Computed values

InAl3PAs3 (R3m), (11-20) surface, 10.1 Å film by PBEsol => γ_surf 0.77 J m⁻²
covellite CuS, neutral copper monovacancy (4-fold site), 36 atoms per supercell by WC => D(E) averaged from about 0.4 eV below to about 0.4 eV above E_F 0.378 states/eV per atom
NiLaO3(11-20) surface (R-3c), 10.8 Å thick film by AM05 => work function φ 5.20 eV
Sr6Te5Se (C2/m) by HSE12s => calculated bandgap 2.48 eV